the Sc-Zr-Ru-Bi compound Sc3Zr3RuBi2 (P-62m, hexagonal) was studied in r²SCAN, where its site moments (Sc) equals 0.17 μB, its site moments (Zr) equals 0.12 μB and its site moments (Ru) equals 0.14 μB.

Within r²SCAN shifted to the HSE06 gap, AuSb(PO4)2 (C2/m, monoclinic) is found to have a refractive index at long wavelengths of 1.70, an electronic permittivity of 2.88, a refractive index at 589 nm of 1.73, a birefringence at long wavelengths of 0.069, a birefringence at 589 nm of 0.083 and a Abbe number of 27.

the cesium actinium palladium oxide CsAcPdO3 (C2/m, monoclinic) was studied in r²SCAN, where its nearest neighbours (Pd–O) equals 2.04 Å, its nearest neighbours (Ac–O) equals 2.50 Å and its nearest neighbours (Cs–O) equals 3.01 Å.

Within r²SCAN+rVV10, the cesium ytterbium indium iodide Cs2YbInI6 (Fm-3m, cubic) is found to have a states at Fermi level with spin-orbit coupling of 0.78 per eV per atom.

NiCr3(OH)6Cl2 (R-3m, rhombohedral) was studied in r²SCAN+U, where its electron density of states mass equals 5.9 m_e, its effective density of conduction states at 300 K equals 3.6e+20 per cm³, its distance to the next conduction band of its spin equals 0.03 eV, its distance to the conduction bottom of the other spin equals 0.32 eV, its hole mass equals 16 m_e and its hole density of states mass equals 20 m_e.

DyH2I (R-3m, rhombohedral) was studied in r²SCAN+rVV10, where its field gradient Vzz (I) equals 11.1 ×10²¹ V/m², its field gradient's asymmetry (I) equals 0.00, its quadrupole coupling size (I) equals 185 MHz and its highest NQR line (I) equals 55.6 MHz.

Within r²SCAN+rVV10, Cs2Cd3Cl8 (C2/m) is found to have an electron density of states mass of 0.47 m_e, an effective density of conduction states at 300 K of 8.1e+18 per cm³, a distance to the next conduction band of 1.23 eV, a hole mass of 15 m_e, a hole density of states mass of 15 m_e and an effective density of valence states at 300 K of 1.5e+21 per cm³.

CaHfTiPt2 (I-4m2) was studied in r²SCAN, where its plasma frequency equals 2.82 eV, its rms Fermi velocity equals 3.76 ×10⁵ m/s, its resistivity times mean free path equals 25.3 ×10⁻¹⁶ Ω m², its lowest plasma frequency equals 2.59 eV, its highest plasma frequency equals 3.23 eV and its resistivity times mean free path along best axis equals 18.5 ×10⁻¹⁶ Ω m².